Simulation summary

| Compound | Case | Functional | Remark | Result |
|---|---|---|---|---|
| P21/m V2O5(001) on F-43m BP(111)B | - | r2SCAN+rVV10 | - | work of separation per unit area 1.53 J/m2; shortest nearest-neighbour distance across the interface 1.32 Å; interface dipole barrier 2.14 eV |
| Ga-doped TiGe₂(010)/Ge(001) interface (Ga on Ge site) | 1.24·10¹⁴ at./cm² | DFT (r2SCAN) | the Fermi level reaches a band edge; an idealized interface; this method failed its lab check | n-SBH shift relative to the undoped interface 0.06 eV |
| Mn₅Ge₃ (10-10)/BeSe (110) | - | r2SCAN+rVV10 with HSE06 band edges | this method failed a lab check: a barrier's change between two metals on one substrate | Ec − EF at the interface 1.55 eV; EF − Ev at the interface 1.78 eV |
| BaNb₄O₆ (001)/Cu₁₅Si₄ (100) interface | - | r2SCAN+rVV10 | - | work of separation per unit area 1.37 J/m2; shortest nearest-neighbour distance across the interface 1.79 Å; ΔΦ (BaNb₄O₆ relative to Cu₁₅Si₄) -1.32 eV |
| Mg₀.₅₆₂₅Hg₀.₄₃₇₅Se/CdSe₀.₄₃₇₅S₀.₅₆₂₅ interface, (110) orientation, at the in-plane lattice constant of GaSb | - | HSE06+SOC | - | conduction band offset (CdSe0.4375S0.5625 relative to Mg0.5625Hg0.4375Se) -0.023 eV; valence band offset (Mg0.5625Hg0.4375Se relative to CdSe0.4375S0.5625) 0.101 eV; computed energy gap of Mg0.5625Hg0.4375Se 1.479 eV; computed energy gap of CdSe0.4375S0.5625 1.557 eV |
| ZnSe (110) on AlInP₂ (100) [zincblende (110)] | - | r2SCAN+rVV10 | not checked against measurements | valence band offset (ZnSe relative to AlInP₂) -0.30 eV; conduction band offset (ZnSe relative to AlInP₂) -0.33 eV |
| amorphous Y0.7Zr0.3O1.41N0.16 on Si | - | r2SCAN with hybrid band edges | a learned potential made the glass; this method failed its lab check | conduction band offset (Y₀.₇Zr₀.₃O₁.₄₁N₀.₁₆ relative to Si) 1.477 eV; valence band offset (Si relative to Y₀.₇Zr₀.₃O₁.₄₁N₀.₁₆) 2.247 eV |
| La on InAs (110) | - | DFT (r2SCAN) | - | interface energy -4.54 J/m2 |